Simulation summary

| compound | space group | case | functional | remark | E(α = 1 μm⁻¹) [eV] |
|---|---|---|---|---|---|
| monoclinic WTeO5 | P21, monoclinic | gap: HSE06, wavelength: 589, thickness: 500 | r²SCAN+rVV10 with independent particles and HSE06's gap, where absorption reaches 1 per μm | - | 3.76 |
| SnSbSF3 | Pm | - | r²SCAN with independent particles and HSE06's gap, where absorption reaches 1 per μm | by direct transitions alone, 0.18 eV above the indirect gap | 3.23 |
| monoclinic K2In2SiS4 | P21, monoclinic | - | r²SCAN with independent particles and HSE06's gap, where absorption reaches 1 per μm | by direct transitions alone, 0.07 eV above the indirect gap | 2.52 |
| cubic K2PoI6 | Fm-3m, cubic | - | r²SCAN+rVV10 with independent particles and r²SCAN+rVV10's gap, where absorption reaches 1 per μm | by direct transitions alone, 0.38 eV above the indirect gap | 2.00 |